Q: What does HSE06 + one-dimensional multiphonon theory give for Ir on the Al site in sapphire (Al2O3) (μ_tot(q = 0) = 0 μB, μ_tot(q = -1) = 1 μB) (remark: the carrier changes its orbital on the way; from an extrapolated curve; such values missed their lab check badly, and real capture can be far faster)?
A: The direct NMP electron capture cross section, 300 K, charge state 0 is 6e-15 cm², the direct NMP electron capture cross section, 150 K, charge state 0 is 9e-15 cm², the direct NMP electron capture cross section, 450 K, charge state 0 is 4.5e-15 cm², the electron trapping coefficient at 300 K via direct multiphonon emission, trap charge state 0 prior to capture is 1.1e-07 cm³/s and the local Arrhenius activation energy of the electron-capture cross-section σ_n at about 300 K, trap charge 0 before capture is -0.02 eV.

Q: What does optB88-vdW//rev-vdW-DF2 give for HCN* → CN* + H* on Ru(10-11) (remark: the same calculation in rev-vdW-DF2 missed its lab check)?
A: The E_TS − E_IS, with the adsorbed reactant as initial state is 0.56 eV and the transition-state energy relative to the gas-phase reactant is -1.74 eV.